{"formula": "Ag2MgSiSe3S", "sg": "Cm", "case": "V_Mg", "xc": "r²SCAN with HSE06 band edges", "remark": "further charges may be stable", "transition level ε(0/-2) measured from the VBM [eV]": 0.46, "transition level ε(0/-2) measured down from the CBM [eV]": 1.45}
{"formula": "α-NdB3O6", "case": "Zr_Nd", "xc": "HSE06 hybrid DFT", "remark": "4f levels left out", "transition level ε(+1/0) measured from the VBM [eV]": 4.53, "transition level ε(+1/0) measured down from the CBM [eV]": 2.85, "transition level ε(-2/-3) measured from the VBM [eV]": 7.10, "transition level ε(-2/-3) measured down from the CBM [eV]": 0.29}
{"formula": "Ca2V2O7", "sg": "C2/m", "case": "Cl on O's site, site 2c at 0 0 0.5", "xc": "r²SCAN with HSE06 band edges", "remark": "further charges may be stable", "transition level ε(+1/0) measured from the VBM [eV]": 3.39, "transition level ε(+1/0) measured down from the CBM [eV]": 1.39}
{"formula": "Mg2CdTe3", "sg": "Cc", "case": "H_i", "xc": "r²SCAN+rVV10 with HSE06 band edges", "transition level ε(+1/-1) measured from the VBM [eV]": 1.25, "transition level ε(+1/-1) measured down from the CBM [eV]": 1.46}